{"formula": "rhombohedral germanium(II) telluride", "case": "compare: structure", "xc": "PBEsol against the same structure relaxed again", "PBEsol energy relative to the lower-energy structure in its trial report [meV per atom]": -13}